Computed values

Q: What does DD-PBE0 on HSE06 geometries give for an Os-for-Hf substitution in m-hafnium oxide (charge +2, spin 1, about C1 symmetry, nucleus: Os with 7 O at 1.88 to 2.09 Å, part of the defect and with the most spin) (remark: transition-metal guests' couplings missed their lab check; the orbital term is left out, and may be large; the isotropic part lacks core polarization)?
A: The ¹⁸⁹Os hyperfine anisotropy (A_∥ − A_iso)/2 is 23.6 MHz.

Q: What does LAK on r2SCAN geometries give for an In atom (bonded to 6 O; 3.32 Å from the defect) at an O vacancy (charge +2; the missing O was bonded to 1 In and 2 Ga; nearest metals Ga at 1.8 Å, In at 2.1 Å, Ga at 2.6 Å, Ga at 3.2 Å and In at 3.3 Å) in indium gallium oxide (amorphous, 1 In per 2 Ga) (remark: such values missed their lab check, which had only other elements; a learned potential made the glass; includes a lasting rearrangement of the glass)?
A: The ¹¹⁵In quadrupolar coupling constant C_Q is 202 MHz.

Q: What does r2SCAN meta-GGA give for a N interstitial in ordered Hf0.5Zr0.5O2 (Pc, No. 7) (net spin 0 μB at charge -1 and 1 μB at charge -2) (remark: one charge is never the lowest (negative U); such values missed their lab check)?
A: The structural relaxation energy of the q = -1 state from the atomic positions of the q = -2 state is 2.62 eV, the electron–phonon coupling strength (Huang–Rhys factor) in charge state -1, from the geometry of charge state -2 is 45, the ħΩ (charge -1, -1/-2 configuration coordinate) is 56 meV and the ħΩ (charge -2, -1/-2 configuration coordinate) is 42 meV.

Q: What does ωB97X-D3(BJ) give for the reaction MoBr4(g) + SiH3N(CH3)2(g) → Mo(N(CH3)2)Br3(g) + SiH3Br(g) (ligand exchange)?
A: The length of the newly formed Mo–N bond in the first product is 1.85 Å, the Mo–N Mayer bond order in the first product (new bond) is 1.22, the q_Hirshfeld(Mo) in product 1 is 0.53 e, the distance between the newly bonded Si and Br atoms in the second product is 2.21 Å, the Si-Br Mayer BO (bond formed, product 2) is 1.13 and the Hirshfeld charge on Si in the second product is 0.31 e.